First-principles data

| Formula | Space group | Case | Theory | Length of lattice vector a [Å] | c lattice constant [Å] | Average bond length at the dopant site (4 nearest neighbors) [Å] | Relative change in volume per atom [%] |
|---|---|---|---|---|---|---|---|
| ordered Ga0.5Al0.5As | No. 156 | point defect Sn_Ga (site 3 of 3), 1 in 9 | GGA-PBEsol | 4.034 | 19.90 | 2.654 | 1.712 |